We ran PBEsol on r2SCAN+rVV10 geometries on a shorted capacitor of polar (Pca21) Hf0.5Zr0.5O2 (001) between W(110) electrodes (8 cation planes thick, ordered alloy, bcc W strained to fit the film, abrupt single-domain model, polarization counted from cubic fluorite, polarized from bottom to top, with one added H atom in the top electrode, one per 79 Å², neutral cell) (remark: not checked against measurements) and found that its defect formation energy of the additional H, from H<sub>2</sub> at 0 K, without corrections is 0.30 eV.